Calculations on [Ce(SO4)2(H2O)5] in aqueous solution (distorted capped square antiprismatic, singlet, ligand bound by 4 sulfuryl O; ligand, in any protonation state: sulfate) with B3LYP-D4/C-PCM with no outer waters yield a length of the O–H bond to the most positive H atom of 0.972 Å, a vibrational zero-point energy of 410.7 kJ/mol and a CN of Ce of 9.
Calculations on [VOCl2(OH)2]²⁻ dissolved in water (trigonal bipyramidal, doublet) with B3LYP-D4/C-PCM with no outer waters yield a length of the O–H bond to the most positive H atom of 0.970 Å, a vibrational zero-point energy of 82.5 kJ/mol and a CN of V of 5.
With B3LYP-D4/C-PCM with no outer waters, we obtain for the aqueous species Ru(CH4N2S)(H2O)5³⁺ (octahedral, doublet, ligand bound by 1 S; ligand, in any protonation state: thiourea) a length of the O–H bond to the most positive H atom of 0.975 Å, a vibrational zero-point energy of 507.0 kJ/mol and a CN of Ru of 6.
Calculations on aqueous [Ni(C3H5O3)(H2O)4]⁺ (octahedral, triplet, ligand bound by 1 alcohol OH and 1 carboxyl O, protonated at coordinated alcohol O; ligand, in any protonation state: L-lactate) with B3LYP-D4/C-PCM with no outer waters yield a length of the O–H bond to the most positive H atom of 0.971 Å, a vibrational zero-point energy of 480.7 kJ/mol and a CN of Ni of 6.
With B3LYP-D4/C-PCM with no outer waters, we obtain for [Zr(C5H7O2)(OH)3(H2O)] in aqueous solution (distorted octahedral, singlet, ligand bound by 2 carbonyl O; ligand, in any protonation state: acetylacetonate) a length of the O–H bond to the most positive H atom of 0.971 Å, a vibrational zero-point energy of 448.3 kJ/mol and a CN of Zr of 6.
Calculations on [Sn(OH)3(H2O)3]+ in aqueous media (octahedral, spin multiplicity 1) with B3LYP-D4/C-PCM with no outer waters yield a length of the O–H bond to the most positive H atom of 0.975 Å, a vibrational zero-point energy of 296.8 kJ/mol and a CN of Sn of 6.
With B3LYP-D4/C-PCM with no outer waters, we obtain for aqueous [Bi(C3H4N2)(OH)(H2O)4]²⁺ (pentagonal pyramidal, singlet, ligand bound by 1 ring N, protonated at ring N; ligand, in any protonation state: pyrazole) a length of the O–H bond to the most positive H atom of 0.972 Å, a vibrational zero-point energy of 478.4 kJ/mol and a CN of Bi of 6.
With B3LYP-D4/C-PCM with no outer waters, we obtain for aqueous [Ag(S2O3)(H2O)]⁻ (linear, singlet, ligand bound by 1 S; ligand, in any protonation state: thiosulfate) a length of the O–H bond to the most positive H atom of 0.972 Å, a vibrational zero-point energy of 101.2 kJ/mol and a CN of Ag of 2.
With B3LYP-D4/C-PCM with no outer waters, we obtain for Ga(NO3)(H2O)5²⁺ (aq) (octahedral, singlet, ligand bound by 1 O; ligand, in any protonation state: nitrate) a length of the O–H bond to the most positive H atom of 0.974 Å, a vibrational zero-point energy of 376.4 kJ/mol and a CN of Ga of 6.
Calculations on aqueous [ZrCl(H2O)7]³⁺ (dodecahedral, singlet) with B3LYP-D4/C-PCM with no outer waters yield a length of the O–H bond to the most positive H atom of 0.973 Å, a vibrational zero-point energy of 467.6 kJ/mol and a CN of Zr of 8.
Calculations on [Cu(NH2OH)(OH)] in aqueous solution (linear, singlet, ligand bound by 1 amine N, protonated at O on N; ligand, in any protonation state: hydroxylamine) with B3LYP-D4/C-PCM with no outer waters yield a length of the O–H bond to the most positive H atom of 0.971 Å, a vibrational zero-point energy of 143.5 kJ/mol and a CN of Cu of 2.
Calculations on Ga(C6H5O2)(H2O)4²⁺ (aq) (octahedral, singlet, ligand bound by 1 phenolic O and 1 phenolic OH, protonated at coordinated phenolic O; ligand, in any protonation state: catecholate) with B3LYP-D4/C-PCM with no outer waters yield a length of the O–H bond to the most positive H atom of 0.975 Å, a vibrational zero-point energy of 525.4 kJ/mol and a CN of Ga of 6.
With B3LYP-D4/C-PCM with no outer waters, we obtain for the aqueous species Ga(C2H7NO)(H2O)4³⁺ (octahedral, singlet, ligand bound by 1 alcohol OH and 1 amine N, protonated at coordinated alcohol O; ligand, in any protonation state: ethanolamine) a length of the O–H bond to the most positive H atom of 0.975 Å, a vibrational zero-point energy of 536.1 kJ/mol and a CN of Ga of 6.
With B3LYP-D4/C-PCM with no outer waters, we obtain for aqueous [Ta(HCO3)(OH)4(H2O)] (distorted octahedral, singlet, ligand bound by 1 O, protonated at O; ligand, in any protonation state: carbonate) a length of the O–H bond to the most positive H atom of 0.972 Å, a vibrational zero-point energy of 274.3 kJ/mol and a CN of Ta of 6.
With B3LYP-D4/C-PCM with no outer waters, we obtain for [Ru(NO3)(H2O)5]+ in aqueous media (octahedral, singlet, ligand bound by 1 O; ligand, in any protonation state: nitrate) a length of the O–H bond to the most positive H atom of 0.972 Å, a vibrational zero-point energy of 374.6 kJ/mol and a CN of Ru of 6.
Calculations on aqueous [Ge(C6H4O7)(OH)2(H2O)]²⁻ (octahedral, singlet, ligand bound by 1 alcohol O and 2 carboxyl O; ligand, in any protonation state: citrate) with B3LYP-D4/C-PCM with no outer waters yield a length of the O–H bond to the most positive H atom of 0.972 Å, a vibrational zero-point energy of 418.7 kJ/mol and a CN of Ge of 6.
With B3LYP-D4/C-PCM with no outer waters, we obtain for the aqueous species Ga(C3H4N2)(H2O)5³⁺ (octahedral, singlet, ligand bound by 1 ring N, protonated at ring N; ligand, in any protonation state: imidazole) a length of the O–H bond to the most positive H atom of 0.974 Å, a vibrational zero-point energy of 527.5 kJ/mol and a CN of Ga of 6.
With B3LYP-D4/C-PCM with no outer waters, we obtain for the [TiO(H3SiO4)(OH)2]⁻ anion in water (tetrahedral, singlet, ligand bound by 1 O, protonated at O ×3; ligand, in any protonation state: silicate) a length of the O–H bond to the most positive H atom of 0.969 Å, a vibrational zero-point energy of 197.7 kJ/mol and a CN of Ti of 4.
With B3LYP-D4/C-PCM with no outer waters, we obtain for the [In(C6H4O2)2(H2O)2]⁻ anion in water (octahedral, singlet, ligand bound by 4 phenolic O; ligand, in any protonation state: catecholate) a length of the O–H bond to the most positive H atom of 0.972 Å, a vibrational zero-point energy of 579.1 kJ/mol and a CN of In of 6.
Calculations on the [TeOF4(OH)]⁻ anion in water (octahedral, spin multiplicity 1) with B3LYP-D4/C-PCM with no outer waters yield a length of the O–H bond to the most positive H atom of 0.977 Å, a vibrational zero-point energy of 64.1 kJ/mol and a CN of Te of 6.
With B3LYP-D4/C-PCM with no outer waters, we obtain for [Pd(NH2OH)(OH)(H2O)2]+ in aqueous media (square planar, singlet, ligand bound by 1 amine N, protonated at O on N; ligand, in any protonation state: hydroxylamine) a length of the O–H bond to the most positive H atom of 0.974 Å, a vibrational zero-point energy of 281.7 kJ/mol and a CN of Pd of 4.
With B3LYP-D4/C-PCM with no outer waters, we obtain for aqueous [Rh(H2O)6]³⁺ (octahedral, singlet) a length of the O–H bond to the most positive H atom of 0.976 Å, a vibrational zero-point energy of 412.5 kJ/mol and a CN of Rh of 6.
Calculations on [PtCl3(OH)(H2O)2] in aqueous solution (octahedral, spin multiplicity 1) with B3LYP-D4/C-PCM with no outer waters yield a length of the O–H bond to the most positive H atom of 0.976 Å, a vibrational zero-point energy of 180.7 kJ/mol and a CN of Pt of 6.
With B3LYP-D4/C-PCM with no outer waters, we obtain for aqueous [VCl(H2O)5]⁺ (octahedral, quartet) a length of the O–H bond to the most positive H atom of 0.971 Å, a vibrational zero-point energy of 322.6 kJ/mol and a CN of V of 6.
With B3LYP-D4/C-PCM with no outer waters, we obtain for aqueous [Zn(C4H4NO2)(H2O)5]⁺ (octahedral, singlet, ligand bound by 1 amide N; ligand, in any protonation state: succinimidate) a length of the O–H bond to the most positive H atom of 0.971 Å, a vibrational zero-point energy of 533.7 kJ/mol and a CN of Zn of 6.
Calculations on [TaOF3(OH)2]²⁻ dissolved in water (octahedral, spin multiplicity 1) with B3LYP-D4/C-PCM with no outer waters yield a length of the O–H bond to the most positive H atom of 0.968 Å, a vibrational zero-point energy of 87.7 kJ/mol and a CN of Ta of 6.
Calculations on aqueous [Zn(C6H4NO2)(H2O)4]⁺ (octahedral, singlet, ligand bound by 1 carboxyl O and 1 ring N; ligand, in any protonation state: picolinate) with B3LYP-D4/C-PCM with no outer waters yield a length of the O–H bond to the most positive H atom of 0.971 Å, a vibrational zero-point energy of 499.2 kJ/mol and a CN of Zn of 6.
Calculations on [Cu(C3H4N2)(OH)(H2O)3]+ in aqueous media (square pyramidal, doublet, ligand bound by 1 ring N, protonated at ring N; ligand, in any protonation state: imidazole) with B3LYP-D4/C-PCM with no outer waters yield a length of the O–H bond to the most positive H atom of 0.972 Å, a vibrational zero-point energy of 418.5 kJ/mol and a CN of Cu of 5.
With B3LYP-D4/C-PCM with no outer waters, we obtain for [CuF2(H2O)4] in aqueous solution (doublet state, octahedral geometry) a length of the O–H bond to the most positive H atom of 0.971 Å, a vibrational zero-point energy of 257.3 kJ/mol and a CN of Cu of 6.
With B3LYP-D4/C-PCM with no outer waters, we obtain for aqueous [ZnI(H2O)5]⁺ (octahedral, singlet) a length of the O–H bond to the most positive H atom of 0.971 Å, a vibrational zero-point energy of 321.3 kJ/mol and a CN of Zn of 6.
With B3LYP-D4/C-PCM with no outer waters, we obtain for the [PO2(OH)2]⁻ anion in water (tetrahedral shape, 2S + 1 = 1) a length of the O–H bond to the most positive H atom of 0.972 Å, a vibrational zero-point energy of 96.7 kJ/mol and a CN of P of 4.
With B3LYP-D4/C-PCM with no outer waters, we obtain for the aqueous species In(C4H13N3)(H2O)3³⁺ (distorted octahedral, singlet, ligand bound by 3 amine N; ligand, in any protonation state: diethylenetriamine) a length of the O–H bond to the most positive H atom of 0.974 Å, a vibrational zero-point energy of 697.1 kJ/mol and a CN of In of 6.